r2SCAN+rVV10 run on P21/c-phase HfO2 with 12.5% of the cation sites taken by La and 6.25% of the anion sites taken by F, stress-free, one quasi-random Hf28La4O60F4 cell finished: mean bond length of La = 2.378 Å, mean bond length of Hf = 2.130 Å